Q: What does PBEsol give for Mn substituting for Mo in MoGeSi in I4mm (1 in 9)?
A: The substitutional energy is 0.99 eV.

Q: What does SevenNet-l3i5 (machine-learned potential) give for a Ta-on-Mo substitution (Ta_{Mo}) (next to 2 Mo, 2 S, 3 Se and 1 Te) in a sheet of Mo2Se2TeS (substitution level 1/12)?
A: The substitutional energy is -1.35 eV.

Q: What does PBE give for a Ca-on-Ba substitution (Ca_{Ba}) in BaSrTi2O6 in Cm, monoclinic (substitution level 1/4) (remark: doubtful: it includes the strain energy of another functional's geometry)?
A: The substitutional energy is 0.00 eV.

Task: estimate the PBE result for a Mo-on-W substitution (Mo_{W}) in α-WSi2 (substitution level 1/9).
Answer: substitutional energy -0.48 eV

Task: estimate the r2SCAN+D3(BJ) result for an As-on-Se substitution (As_{Se}) (site 3 of 4) in TiSnSe4 in P3m1, trigonal (substitution level 1/16) (remark: doubtful).
Answer: substitutional energy 1.72 eV

Task: estimate the SevenNet-0+D3(BJ) (machine-learned potential) result for a Sb-on-Sn substitution (Sb_{Sn}) (site 4 of 4) in Sn2S3Se in P3m1, trigonal (substitution level 1/12).
Answer: substitutional energy 0.81 eV

Q: What does r2SCAN give for a Si-on-Sb substitution (Si_{Sb}) in NaSnSb in P63mc, hexagonal (substitution level 1/8) (remark: doubtful)?
A: The substitutional energy is 1.00 eV.

Task: estimate the PET-OMat-S (machine-learned potential) result for a B-on-Si substitution (B_{Si}) (next to 1 Ge and 3 Si) in GeSi3 in Cmcm, orthorhombic (substitution level 1/24).
Answer: substitutional energy 0.58 eV

Task: estimate the PBEsol result for a Se-on-Te substitution (Se_{Te}) (next to 2 Pb and 4 Sn) in PbSnTe2 in P4/mmm, tetragonal (substitution level 1/16).
Answer: substitutional energy -0.16 eV

Q: What does PET-MAD-S 1.6 (machine-learned potential) give for a Bi-on-Pb substitution (Bi_{Pb}) (next to 1 Se and 5 Te) in Pb3SnSeTe3 in P4/mmm, tetragonal (substitution level 1/12)?
A: The substitutional energy is 0.92 eV.

Task: estimate the PET-OMat-S (machine-learned potential) result for Ga substituting for Ge in Zn2SnGeO6 in R3 (1 in 4).
Answer: substitutional energy 0.52 eV

Task: estimate the SevenNet-0 (machine-learned potential) result for Al substituting for Si (site 3 of 3) in Ti3Ta2Si3 in Ama2 (1 in 12).
Answer: substitutional energy 1.07 eV

Q: What does LDA give for Mo substituting for Ti in ZrTi4N5 in I4/m (1 in 16) (remark: doubtful: it includes the strain energy of another functional's geometry)?
A: The substitutional energy is 3.10 eV.

Task: estimate the r2SCAN+SOC result for Ga substituting for C (site 1 of 3) in C3GeSi6 in Cm (1 in 9) (remark: doubtful: it includes the strain energy of another functional's geometry).
Answer: substitutional energy 0.35 eV

Q: What does r2SCAN give for Mn substituting for Mo in WMo2TaN4 in P-6m2 (1 in 8) (remark: doubtful)?
A: The substitutional energy is -0.11 eV.

Task: estimate the PBE result for a Nb-on-Mo substitution (Nb_{Mo}) in WMoO6 in P4mm, tetragonal (substitution level 1/4).
Answer: substitutional energy -0.82 eV